* monoclinic HfO2 in P21/c, Y on Hf's site next to a vacancy of O, charge 0, spin 1/2, on the O site with 3 Hf at a mean 2.08 Å, about C1 symmetry, nucleus: O with 3 Hf at 2.05 to 2.11 Å, 2.11 Å from the atom with the most spin: PBEsol on HSE06 geometries (remark: the sign means little, as η is near 1) ¹⁷O quadrupole coupling constant 1.09 MHz
* alpha-quartz silica, H_i-B_Si, charge +1, spin 1/2, about C1 symmetry, nucleus: O with 1 B at 1.48 Å and 1 Si at 1.71 Å, with the most spin: r2SCAN on HSE06 geometries (remark: HSE06, which gave the structure, may spread the hole too far) ¹⁷O quadrupole coupling constant 8.43 MHz, Voronoi atomic spin population ρ 0.503 electrons
* hafnium silicate in No. 141, V_O-V_O, charge +1, spin 1/2, about C2v symmetry, nucleus: O with 1 Si at 1.65 Å and 2 Hf at 2.10 to 2.25 Å, 3.81 Å from the atom with the most spin, mean of 2 alike: PBEsol on HSE06 geometries (remark: the sign means little, as η is near 1) ¹⁷O quadrupole coupling constant 3.14 MHz
* wurtzite zinc oxide, V_Zn-V_O, charge +1, spin 1/2, about C1 symmetry, nucleus: O with 3 Zn at 1.89 to 1.90 Å, 3.5 Å from the atom with the most spin: r2SCAN on HSE06 geometries ¹⁷O quadrupole coupling constant 2.38 MHz, Voronoi atomic spin population ρ 0.074 electrons
* rock-salt magnesium oxide, H_i-H_i, charge +1, spin 1/2, about D2h symmetry, nucleus: O with 1 H at 1.11 Å and 4 Mg at 2.02 to 2.14 Å, with the most spin, mean of 2 alike: r2SCAN on HSE06 geometries (remark: this charge is never the stable one) ¹⁷O quadrupole coupling constant -5.31 MHz, Voronoi atomic spin population ρ 0.223 electrons
* HfZrO4 in Pc, Al on Zr's site next to a vacancy of O, polar orthorhombic phase, Hf and Zr in alternate (001) planes, charge +2, spin 1/2, on the O site with 2 Hf and 2 Zr at a mean 2.19 Å, about C1 symmetry, nucleus: O with 1 Al at 1.95 Å, 1 Hf at 2.34 Å and 1 Zr at 2.51 Å, with the most spin: r2SCAN on HSE06 geometries ¹⁷O quadrupole coupling constant -11.5 MHz, Voronoi atomic spin population ρ 0.720 electrons
* zinc-blende SiGe in F-43m, interstitial H next to interstitial O, an ordered alloy, charge 0, spin 1/2, about Cs symmetry, nucleus: O with 1 Si at 1.63 Å and 1 Ge at 1.85 Å, part of the defect, 2.6 Å from the atom with the most spin: PBEsol on HSE06 geometries (remark: this charge is never the stable one; the sign means little, as η is near 1) ¹⁷O quadrupole coupling constant -4.63 MHz
* rutile titanium dioxide, Ga_Ti defect, charge +1, spin 1, about Cs symmetry, nucleus: O with 3 Ti at 1.92 to 2.02 Å, 2.75 Å from the atom with the most spin, mean of 4 alike: r2SCAN on HSE06 geometries ¹⁷O quadrupole coupling constant 1.35 MHz, Voronoi atomic spin population ρ 0.028 electrons
* zinc-blende silicon carbide, V_Si-O_C, 3C polytype, charge 0, spin 1, about C3v symmetry, nucleus: O with 3 Si at 1.83 Å, part of the defect, 3.46 Å from the atom with the most spin: r2SCAN on HSE06 geometries ¹⁷O quadrupole coupling constant 7.00 MHz, Voronoi atomic spin population ρ 0.001 electrons
* corundum (alumina), Cu_Al defect, charge +1, spin 1/2, about C1 symmetry, nucleus: O with 1 Cu at 1.89 Å and 3 Al at 1.90 to 2.03 Å, 1.89 Å from the atom with the most spin: r2SCAN on HSE06 geometries ¹⁷O quadrupole coupling constant -7.46 MHz, Voronoi atomic spin population ρ -0.026 electrons
* monoclinic gallium oxide, Mg_Ga defect, charge 0, spin 1/2, on the Ga site with 6 O at a mean 2.00 Å, about C1 symmetry, nucleus: O with 2 Ga at 1.92 to 2.09 Å and 1 Mg at 2.15 Å, with the most spin: r2SCAN on HSE06 geometries ¹⁷O quadrupole coupling constant -10.8 MHz, Voronoi atomic spin population ρ 0.724 electrons
* InGaZnO4 in P2/m, Co on Ga's site, Ga and Zn ordered in rows, charge +1, spin 3/2, about Cs symmetry, nucleus: O with 1 Co at 1.84 Å and 3 In at 2.31 to 2.32 Å, 1.84 Å from the atom with the most spin: r2SCAN on HSE06 geometries (remark: the ground state is unsure) ¹⁷O quadrupole coupling constant -5.75 MHz, Voronoi atomic spin population ρ 0.001 electrons